Simulation summary

BaCu2As2 (P4/nmm, no. 129) | r2SCAN meta-GGA | average volume per atom: 19.9 Å^3/atom
MgCdTe2 (P-4m2), +2.4% biaxial strain in the (001) plane, other dimensions held | GW (G₀W₀@r2SCAN) | computed Eg: 2.46 eV
BaZnAl3 (I4mm) | MACE-MPA-0 (machine-learned potential) | E_f: -0.26 eV per atom
ErMnNi4 (F-43m) | DFT (PBEsol) | computed Eg: 0.00 eV
CaWSe2O2 (I41, no. 80) | PET-OMAD-S (machine-learned potential) | highest Gamma-point phonon wavenumber of the calculated cell: 842.3 cm⁻¹
Re2S2TeSe (Imm2, no. 44) | WC | N(E) within ~0.4 eV of EF: 0.208 states/eV per atom | excess enthalpy over a mechanical mixture of F-43m ReSTe and F-43m ReSSe: 12.83 meV atom⁻¹
Sn3HfO8 (Immm, no. 71) | DFT (PBEsol) | lowest q = 0 optical phonon frequency ν_opt (minus sign if imaginary): 63.58 cm⁻¹ | average lattice thermal conductivity at 300 K: 22.84 W/m·K | κl,avg (300 K, no isotope scattering): 23.45 W/m·K
Pb2IrO3 (Immm, no. 71) | DFT (PBEsol) | N(E) within ~0.2 eV of EF: 0.300 states/eV per atom
LaFeCo2 (R-3m, no. 166) | HSE06 hybrid DFT | computed Eg: 0.00 eV
Pb3GeSn2 (P3m1, no. 156) | PET-OMat-S (machine-learned potential) | Voigt–Reuss–Hill shear modulus: 11.90 GPa | polycrystalline Young's modulus (Hill): 31.69 GPa | C11: 50.33 GPa | C12: 24.59 GPa | C13: 19.67 GPa | C33: 54.33 GPa
MoVSe4 (P-6m2, no. 187) | mBEEF | net magnetization: 0.17 μB per atom
ZrHf3C4 (Cmmm) | HSE06 hybrid DFT | computed Eg: 0.00 eV